Calculated properties

[r2SCAN meta-GGA] ordered Hf0.5Ti0.5Si (Pmc2_1), uniaxial strain ε = -2.4% along [100]: theoretical band gap = 0.00 eV
[HSE06 hybrid DFT] Ba2HgMnS4 (P4/mmm), applied [100]–[001] shear of +3%: theoretical band gap = 0.00 eV
[revPBE] ordered Hf0.5Zr0.5O2 (P2_1), under biaxial strain of +1.6% in the (100) plane, other dimensions fixed: theoretical band gap = 3.70 eV
[HSE06 hybrid DFT] Na2O6Pd (R-3): theoretical band gap = 1.47 eV
[WC] CoNi (R-3m): theoretical band gap = 0.00 eV
[DFT-LDA] AuCrO2 (C2/m): theoretical band gap = 0.51 eV
[DFT-LDA] Ge2SbAuTe5 (P3m1), -2% biaxial strain in the (0001) plane: theoretical band gap = 0.00 eV
[HSE06@PBE] ordered WS1.25Te0.75 (Pm), 2 GPa (remark: doubtful: the step to a band edge, which was taken from another method's bands, may not hold here): theoretical band gap = 0.76 eV